Q: What does TASK give for H interstitial in the interfacial region of amorphous SiO₂ on the (2̄01) surface of β-Ga₂O₃ (5.2 Å into the β-Ga2O3 from interface 2, bonded to 1 O at charge +1, bonded to 2 Ga at charge -1) (remark: one site in one model; one charge is only metastable; the H stays a proton, with its electrons on the stack's own atoms; its depth differs with its charge; the same calculation in HSE06 missed its lab check)?
A: The transition level above valence band of β-Ga2O3 (+1/0) is 4.27 eV.